DFT results

Calculations on a freestanding sheet of Pb₂SSe with revPBE yield a calculated bandgap energy of 1.5 eV.